DFT results

HSE06 run on Zr3Pt2AuAl3 (P31m), neutral Au-on-Zr antisite, 54-atom cell, from the pure elements (remark: doubtful: it includes the strain energy of another functional's geometry) finished: E_f = 1.8 eV
MACE-MPA-0 (machine-learned potential) run on Cd4Hg3ZnS8 (Pm), neutral S vacancy (site 7 of 8), 32-atom cell, from the pure elements finished: E_f = 2.6 eV